DFT results

cubic Al<sub>4</sub>SbAs<sub>3</sub> (P-43m, No. 215)
functional: PW91
lowest zone-center optical phonon frequency (negative if imaginary): 83.09 cm⁻¹

C5Si9 (R3m)
functional: PET-OMAD-S (machine-learned potential)
lowest zone-center optical phonon frequency (negative if imaginary): -94.62 cm⁻¹

orthorhombic rubidium vanadium iron oxide (RbVFeO<sub>6</sub>) (Imma, No. 74)
functional: PET-OMat-S (machine-learned potential)
lowest zone-center optical phonon frequency (negative if imaginary): -215.0 cm⁻¹

trigonal copper indium gallium oxide (Cu<sub>2</sub>InGaO<sub>4</sub>) (P-3m1, No. 164)
functional: PET-OMat-S (machine-learned potential)
lowest zone-center optical phonon frequency (negative if imaginary): 36.30 cm⁻¹

tetragonal cobalt nickel silicide (CoNiSi<sub>4</sub>) (P4/mmm, No. 123), at 1.5 GPa
functional: GFN1-xTB (tight binding)
lowest zone-center optical phonon frequency (negative if imaginary): -31.34 cm⁻¹

trigonal Al<sub>3</sub>P<sub>2</sub>As (P3m1, No. 156), -1.6% biaxial strain in the (0001) plane
functional: PBEsol
lowest zone-center optical phonon frequency (negative if imaginary): 72.49 cm⁻¹
average ε<sub>∞</sub>: 8.669

orthorhombic barium calcium tin oxide (BaCaSn<sub>2</sub>O<sub>6</sub>) (Amm2, No. 38)
functional: MACE-MPA-0 (machine-learned potential)
lowest zone-center optical phonon frequency (negative if imaginary): -86.90 cm⁻¹

cubic Cu<sub>3</sub>Bi intermetallic (Fm-3m, No. 225)
functional: PBEsol
lowest zone-center optical phonon frequency (negative if imaginary): 74.53 cm⁻¹

tetragonal AgCoAl intermetallic (I4mm, No. 107), +3% biaxial strain in the (001) plane
functional: MACE-MPA-0 (machine-learned potential)
lowest zone-center optical phonon frequency (negative if imaginary): 104.3 cm⁻¹

tetragonal strontium nickel arsenide (SrNi<sub>2</sub>As<sub>2</sub>) (I4/mmm, No. 139), +3% biaxial strain in the (001) plane
functional: PBE
lowest zone-center optical phonon frequency (negative if imaginary): -45.99 cm⁻¹

Ga3AlAs4 (P3m1), +1.5% uniaxial strain along [0001]
functional: PBEsol
lowest zone-center optical phonon frequency (negative if imaginary): 47.81 cm⁻¹

YScIn2N4 (R-3m), -4.5% uniaxial strain along [11-20]
functional: r2SCAN
lowest zone-center optical phonon frequency (negative if imaginary): 78.31 cm⁻¹
average ε<sub>∞</sub>: 7.940
direction-averaged n(0): 2.818

HfNbC2 (P4/mmm), -0.8% biaxial strain in the (100) plane
functional: PET-MAD-S 1.6 (machine-learned potential)
lowest zone-center optical phonon frequency (negative if imaginary): 162.5 cm⁻¹

rhombohedral GaInAsSb (R3m, No. 160)
functional: MACE-MPA-0 (machine-learned potential)
lowest zone-center optical phonon frequency (negative if imaginary): 40.21 cm⁻¹

monoclinic Sn<sub>2</sub>GeSi (P2<sub>1</sub>/m, No. 11)
functional: PBEsol
lowest zone-center optical phonon frequency (negative if imaginary): 42.47 cm⁻¹

trigonal NbSiC<sub>2</sub> (P3m1, No. 156)
functional: PBEsol
lowest zone-center optical phonon frequency (negative if imaginary): 82.19 cm⁻¹

monoclinic Al<sub>4</sub>PAsSb<sub>2</sub> (Cm, No. 8)
functional: PBE+D3(BJ)
lowest zone-center optical phonon frequency (negative if imaginary): 55.99 cm⁻¹

rhombohedral tantalum niobium phosphide (Ta<sub>2</sub>Nb<sub>3</sub>P<sub>5</sub>) (R-3m, No. 166)
functional: PET-MAD-S 1.6 (machine-learned potential)
lowest zone-center optical phonon frequency (negative if imaginary): 49.61 cm⁻¹

wurtzite aluminum nitride
functional: PBE
lowest zone-center optical phonon frequency (negative if imaginary): 237.2 cm⁻¹
average ε<sub>∞</sub>: 4.543
lab value: electronic permittivity 4.6

trigonal MgGeNP (P3m1, No. 156)
functional: PBEsol
lowest zone-center optical phonon frequency (negative if imaginary): 136.3 cm⁻¹

AlB2-type tantalum diboride, +1.5% biaxial strain in the (0001) plane, other dimensions held
functional: LDA
lowest zone-center optical phonon frequency (negative if imaginary): 393.9 cm⁻¹

orthorhombic lutetium scandium nitride (LuSc<sub>2</sub>N<sub>3</sub>) (Immm, No. 71), +0.8% uniaxial strain along [001]
functional: MACE-MPA-0 (machine-learned potential)
lowest zone-center optical phonon frequency (negative if imaginary): 168.9 cm⁻¹

rhombohedral InBNAs (R3m, No. 160)
functional: PET-MAD-S 1.6 (machine-learned potential)
lowest zone-center optical phonon frequency (negative if imaginary): 104.2 cm⁻¹

monoclinic manganese iron boride (MnFe<sub>3</sub>B<sub>4</sub>) (Pm, No. 6)
functional: PET-OMat-S (machine-learned potential)
lowest zone-center optical phonon frequency (negative if imaginary): 206.9 cm⁻¹

trigonal NbWS<sub>2</sub>Se<sub>2</sub> (P3m1, No. 156)
functional: optB88-vdW
lowest zone-center optical phonon frequency (negative if imaginary): 20.56 cm⁻¹

monoclinic SnSi<sub>7</sub>C<sub>8</sub> (Pm, No. 6)
functional: PET-OMAD-S+D3(BJ) (machine-learned potential)
lowest zone-center optical phonon frequency (negative if imaginary): 118.1 cm⁻¹

trigonal copper gallium aluminum oxide (Cu<sub>2</sub>GaAlO<sub>4</sub>) (P-3m1, No. 164)
functional: SevenNet-0 (machine-learned potential)
lowest zone-center optical phonon frequency (negative if imaginary): 51.20 cm⁻¹

monoclinic PdPt<sub>3</sub>GeSi<sub>3</sub> (Pm, No. 6)
functional: SevenNet-l3i5 (machine-learned potential)
lowest zone-center optical phonon frequency (negative if imaginary): -29.08 cm⁻¹

orthorhombic GeSiO<sub>4</sub> (Cmmm, No. 65), +1.2% uniaxial strain along [001]
functional: MACE-MPA-0 (machine-learned potential)
lowest zone-center optical phonon frequency (negative if imaginary): 194.7 cm⁻¹

As2Te3, sheet
functional: PBEsol
lowest zone-center optical phonon frequency (negative if imaginary): 37.27 cm⁻¹

tetragonal potassium bismuth lead oxide (KBiPb<sub>2</sub>O<sub>6</sub>) (I-42m, No. 121)
functional: MACE-MPA-0 (machine-learned potential)
lowest zone-center optical phonon frequency (negative if imaginary): -183.7 cm⁻¹

cubic Cd<sub>2</sub>AuAg intermetallic (Fm-3m, No. 225)
functional: LDA
lowest zone-center optical phonon frequency (negative if imaginary): 89.80 cm⁻¹